MgSc2Zn (#225) was studied in DFT-HSE06, where its ΔH_f equals -0.19 eV atom⁻¹.
SrCaRh2Ge2 (#99) was studied in SCAN, where its density of states within about 0.2 eV of the Fermi energy equals 0.571 states/eV per atom.
Pb3Cl3I2Br (#146) was studied in mTASK, where its electron effective mass m* equals 0.63 m0.
Within PBEsol+D3(BJ), K6OSI2 (#225) is found to have a calculated E_g (direct) of 1.469 eV.
Within DFT-PBEsol, GaGeP (P3m1) is found to have a polycrystalline shear wave velocity of 3.360 km s⁻¹ and a Debye temperature from elastic constants of 401.3 K.
CaSr3S4 (#65) was studied in DFT-HSE06, where its calculated band gap equals 3.43 eV.
B7N6Sb (#160) was studied in DFT-HSE06, where its calculated band gap equals 0.00 eV.
MnInAl2 (#139) was studied in LAK, where its net spin moment equals 0.81 μB/atom.
Within DFT-r2SCAN, InNbO4 (C2/m) is found to have a Debye temperature from elastic constants of 410.8 K.
In2IBr (#2) was studied in DFT (LDA), where its atomic volume equals 36.2 Å^3/atom.
Ba2OsBiO6 (R-3) (at 6 GPa) was studied in DFT-r2SCAN (remark: not the ground state), where its atomic volume equals 14.8 Å^3/atom.
Within DFT-PBEsol, Ge3Si7 (#44) (+1% uniaxial strain along [010], other dimensions held) is found to have a calculated band gap of 0.29 eV. Experimentally, Si0.70Ge0.30 (alloy, amorphous) has an optical gap of 1.5 eV (film, hydrogenated amorphous alloy).
Ag2MgSiO4 (#12) was studied in DFT-PBEsol (remark: without LO-TO splitting), where its highest phonon wavenumber at q = 0 (without LO–TO splitting) equals 717 cm-1.
hcp iridium (#194) (+3.6% biaxial strain in the (11-20) plane) was studied in PET-OMat-S (machine-learned potential), where its total energy per atom referenced to zero strain equals 65.59 meV per atom and its average of the two in-plane principal stresses (tension taken as positive) equals 19.33 GPa.
BaPbC4N4S4 (#5) was studied in PET-OMAD-S (machine-learned potential), where its ΔH_f equals -0.18 eV atom⁻¹.
NaCl-type barium oxide was studied in DFT-PBEsol, where its polycrystalline shear wave velocity equals 2.473 km s⁻¹ and its Debye temperature from elastic constants equals 299.3 K. Experimentally, BaO (Fm-3m) has a transverse speed of sound of 2.473 km/s (rock salt, 280 K, adiabatic, Hill average of single-crystal constants, ultrasonic pulse) and a Debye temperature of 291.6 K (rock salt, 298 K, from elastic constants, Hill average of single-crystal constants).